Calculated properties

We ran SevenNet-l3i5 (machine-learned potential) on GeSi₂C₂ (R3m) and found that its energy of formation is 0.2 eV/atom.
When C on the Ge site in Si₃Ge (Imm2) (substitution level 1/8) is calculated with MACE-MPA-0 (machine-learned potential), the substitution energy is 1.7 eV.
We ran rev-vdW-DF2 on NiAsSe₃ (C2/m) and found that its mean distance from Ni to its 6 nearest neighbours is 2.412 Å.
We ran GGA-PBEsol on ScGaN2 (P4/mmm) and found that its volume is 10 Å³/atom.
When SiGe₅N₈ (I4̄) is calculated with GGA-PBEsol, the longitudinal speed of sound in a polycrystal is 8.004 km/s, the transverse speed of sound in a polycrystal is 4.448 km/s and the elastic Debye temperature is 663.4 K.
When neutral interstitial S in demicheleite-(Cl) (bismuth sulfochloride) (Pnma) (24-atom supercell, referenced to the pure elements) is calculated with PBE+D3(BJ), the defect formation energy is 1.4 eV.
We ran PBE+D3(BJ) on TiHf₄Se₁₀ (C2/m) and found that its energy of formation is -1.3 eV/atom.
When Si₂GeN₄ (P2₁/m) is calculated with GGA-PBE (remark: doubtful), the energy of formation is -0.7 eV/atom.
When Hf on the Sc site in GaIn₂ScO₆ (R3) (substitution level 1/4) is calculated with GGA-PBE, the calculated widest gap near the Fermi level is 2.012 eV and the calculated gap between filled and empty levels is 0.000 eV.
We ran GGA-PBE on orthorhombic iron tetraboride(001) surface (7.5 Å slab) (remark: doubtful) and found that its density of states within about 0.2 eV of the Fermi level is 0.464 states/eV per atom.
When D022 Pt₃V(100) surface (7.7 Å slab) is calculated with GGA-PBEsol, the mean distance to the nearest neighbour is 2.610 Å, the distance between the film's outermost nuclei is 5.784 Å and the shortest distance between two atoms is 2.580 Å.
We ran GGA-PBE on Pb on the In site in Al₂GaInP₄ (P4̄2m) (substitution level 1/4) and found that its net spin moment of the cell is 0.926 μB and its largest spin moment on one atom is 0.104 μB.
When a neutral Zr interstitial in β-ZrSi (Cmcm) (24-atom cell) is calculated with GGA-PBEsol, the density of states within about 0.4 eV of the Fermi level is 0.447 states/eV per atom.
We ran DFT-LDA on a neutral Ta vacancy in TaNbC (P2/m) (24-atom cell, from the pure elements) and found that its defect formation energy is 5.3 eV.
When a neutral Cu-on-Sc antisite in Cu2GaScO4 (P-3m1) (32-atom cell) is calculated with AM05, the net spin moment of the cell is 0.070 μB and the largest spin moment on one atom is 0.033 μB.
When PdRbCsBr₃Cl₃ (C2) is calculated with r²SCAN (remark: doubtful: the cell and its end members may not have kept one structure), the energy of mixing from CsRbPdCl6 and CsRbPdBr6 in the F-43m structure is 3.546 meV/atom.
When a nanosheet of PtAsBr (P3m1) (N = 4 layers) is calculated with PBE+D3(BJ), the cleavage energy is 0.5 J/m2.
When a sheet of GaS (P63mc) (2 layers) is calculated with HSE06@PBE, the electron affinity is 3.6 eV.
We ran GGA-PBEsol on a neutral Si vacancy in NiSi (nickel monosilicide) (Pmmn) (32-atom supercell, Si-rich conditions) and found that its defect formation energy is 1.5 eV.
We ran WC on Hf on the Zr site in ZrO₂ (zirconium dioxide) (P4₂/nmc) (substitution level 1/8) and found that its calculated widest gap near the Fermi level is 4.045 eV and its calculated gap between filled and empty levels is 4.045 eV. As measured, undoped ZrO2 (tetragonal, P42/nmc) has a band gap of 5.8 eV.
We ran RPBE on a (111) slab of Cu (copper) (Fm3̄m) (16.8 Å slab) and found that its density of states within about 0.2 eV of the Fermi level is 0.319 states/eV per atom.
We ran r²SCAN on Sn₃In₃ZrCa (P4mm) and found that its density of states within about 0.4 eV of the Fermi level is 0.458 states/eV per atom.
We ran GGA-PBEsol on Ge substituting for Si (site 4 of 4) in SnSi4C5 (P3m1) (1 in 16) and found that its substitution energy is 1.2 eV.
We ran DFT-LDA on a substitutional P atom in Se (selenium) (P3₁21) (-0.8% (0001) epitaxial strain, dopant fraction 1/27) and found that its calculated gap between filled and empty levels is 0.000 eV.